Calculated properties

According to r²SCAN, CoFe3Si4 (space group R3) has a volume per atom of 10.8 Å³ per atom.

According to r²SCAN, ordered Sn0.5Si0.5 (space group F-43m) has a volume per atom of 27.2 Å³ per atom.

At the r²SCAN level, Mn4GeSe2 (space group P-3m1) shows a volume per atom of 22.1 Å³ per atom.

According to r2SCAN+rVV10, SnCdCu2Te3Se (space group Cm) has a volume per atom of 28.3 Å³ per atom.

At the r²SCAN level, Zr2GeN4 (space group Cmmm) shows a volume per atom of 12.4 Å³ per atom.

According to r²SCAN, FeNb5O14 (space group C2/m) has a volume per atom of 13.6 Å³ per atom.

According to r²SCAN, V4MnNiIrSn (space group R3m) has a volume per atom of 14.0 Å³ per atom.

According to r²SCAN, CuAl2PN4 (space group Pnma) has a volume per atom of 10.2 Å³ per atom.